{"formula": "BeCdPb2S4", "sg": "P3m1, #156", "case": "with the lattice vectors of Pb2CdBeSe4", "xc": "r²SCAN", "mean electron mass [m_e]": 0.97}
{"formula": "strontium dioxide", "sg": "Pnma, #62", "case": "ε_biax = +1% in the (010) plane", "xc": "r²SCAN", "remark": "doubtful: the k-points may have missed a band edge, or a crossing of bands", "mean electron mass [m_e]": 1.06}
{"formula": "BiSrCs", "sg": "P4/nmm, #129", "xc": "PBEsol+D3(BJ)", "mean electron mass [m_e]": 0.16}
{"formula": "C10H4N2S2", "sg": "P-1, #2", "case": "ε_biax = +0.5% in the (010) plane", "xc": "HSE06+D3", "remark": "doubtful", "mean electron mass [m_e]": 2.33}
{"formula": "Ag4SiGeS6", "sg": "P1", "case": "+2% uniaxial strain along [100], other dimensions held", "xc": "r²SCAN", "mean electron mass [m_e]": 0.21}
{"formula": "SnHfS4", "sg": "P-4m2, #115", "xc": "PBEsol", "mean electron mass [m_e]": 0.59}
{"formula": "elpasolite YbNaCs2Cl6", "case": "(001) in-plane biaxial strain of +2.4%, no out-of-plane cell relaxation", "xc": "TASK", "mean electron mass [m_e]": 1.77}
{"formula": "FeKF6", "sg": "R-3, #148", "xc": "PBEsol", "remark": "doubtful", "mean electron mass [m_e]": 5.47}
{"formula": "W2TiO8", "sg": "P-3m1, #164", "xc": "N12", "mean electron mass [m_e]": 0.93}
{"formula": "C6H2F4O2", "sg": "P21/c, #14", "case": "ε_biax = +1% in the (010) plane", "xc": "r2SCAN+D3(BJ)", "mean electron mass [m_e]": 0.62}
{"formula": "TiSSe", "sg": "I212121, #24", "case": "uniaxially strained by +2% along [010]", "xc": "LDA", "mean electron mass [m_e]": 1.36}
{"formula": "WGaInO6", "sg": "P-31c, #163", "xc": "HSE06", "mean electron mass [m_e]": 1.28}